Calculated properties

formula & space group & system & method & result \\
\hline
WKCsO$_4$ & #12 & - & DFT (r2SCAN) & cell volume per atom 21.0 A^3/atom \\
NiThPN & #129 & (102) surface & RPBE & E$_{ads}$(N) from RPBE 0.45 eV \\